At the DD-PBE0 on HSE06 geometries level, the N-F pair (N_O–F_i) in quartz (SiO2) in P3221 (charge +1, spin 1/2, about C1 symmetry, nucleus: Si with 3 O at 1.58 Å and 1 N at 1.84 Å, 1.84 Å from the atom with the most spin) shows a net spin on the atom (in its Voronoi cell) of -0.006 electrons.
According to PBEsol on r²SCAN+rVV10 geometries, a free-standing (110) film of 8 cation layers cut from monoclinic (P21/c) HfO2 (with 2 H2O taken up on each face per 38 Å² cell) (remark: not checked against measurements; sensitive to the arrangement of H) has a magnitude of the difference between its faces' vacuum levels of 0.01 eV.